First-principles data

[RPBE ΔSCF on r2SCAN+rVV10 geometries] Ir(111) (clean surface), surface Ir atom (bonded to 9 Ir, and to C of the adsorbate; 0.1 Å above the adsorbate-free surface's top heavy atom) beside intact adsorbed hexafluoroacetylacetone (enol), 0.98 nm⁻² coverage (remark: its lab check passed, but had no case like this): Ir 4f7/2 core-level binding energy (CLBE, Fermi-level reference, aligned to one measured peak) = 60.45 eV, E_B(Ir 4f7/2) − E_B(substrate Ir 4f7/2) = -0.36 eV